First-principles data

Task: estimate the ωB97X-D3(BJ) result for gaseous Zn(OtBu)2⁺ (doublet, cation of: bis(tert-butoxo)zinc).
Answer: shortest Zn–O bond length (central atom to ligand) 1.743 Å, longest Zn(center)–O(ligand) distance 1.883 Å and O–Zn–O valence angle 173 degrees

Q: What does ωB97X-D3(BJ) give for gaseous Zn(OMe)2⁺ (doublet, cation of: dimethoxozinc)?
A: The shortest Zn–O bond length (central atom to ligand) is 1.726 Å, the longest Zn(center)–O(ligand) distance is 1.889 Å and the O–Zn–O valence angle is 173 degrees.

Task: estimate the ωB97X-D3(BJ) result for gaseous Zn(OH)(dmap) (name: (1-dimethylamino-2-propoxo)(hydroxo)zinc).
Answer: shortest Zn–O bond length (central atom to ligand) 1.804 Å, longest Zn(center)–O(ligand) distance 1.836 Å, d(Zn–N) 2.153 Å, smallest N–Zn–O bond angle 88 degrees, maximum N-Zn-O angle 110 degrees and O–Zn–O valence angle 162 degrees

Task: estimate the PBE0-D3(BJ) result for gaseous Zn(acac)2(NH3) (acac: acetylacetonato).
Answer: closest Zn-O separation between the central atom and its ligands 1.973 Å, longest Zn-O bond length, centre to ligand 2.062 Å, interatomic distance between the central zinc atom and the nitrogen atom of the ligand 2.112 Å, central Zn atomic charge from intrinsic atomic orbitals 1.52 e and QTAIM charge on the central Zn 1.39 e

Q: What does ωB97X-D3(BJ) give for gaseous Zn(OAc)⁻ (singlet, rearranged, anion of: (acetato)zinc)?
A: The shortest Zn–O interatomic distance is 2.176 Å.

Task: estimate the ωB97X-D3(BJ) result for gaseous Zn(acac)2⁺ (doublet, cation of: bis(acetylacetonato)zinc).
Answer: shortest Zn–O bond length (central atom to ligand) 1.891 Å, longest Zn(center)–O(ligand) distance 2.036 Å, smallest O–Zn–O valence angle 88 degrees and widest angle at zinc between two Zn–O bonds 117 degrees